| crystal | space group | case | method | remark | E_f [eV] |
|---|---|---|---|---|---|
| Nb2CN | R-3m | neutral N vacancy, 28-site supercell, all Δμ = 0 relative to the elemental phases | PET-OMAD-S (machine-learned potential) | - | 1.59 |
| B2 AlPd | Pm-3m | neutral Pd-on-Al antisite, 32-atom cell, Al-rich | SevenNet-0 (machine-learned potential) | - | 2.22 |
| B1 zirconium nitride | - | neutral Zr vacancy, Zr-rich environment, 32 atoms per supercell | rVV10 | doubtful: it includes the strain energy of another functional's geometry | 2.62 |
| YScInN3 | P3m1 | neutral In vacancy, 24-site supercell, all Δμ = 0 relative to the elemental phases | MS2 | doubtful: it includes the strain energy of another functional's geometry | 5.61 |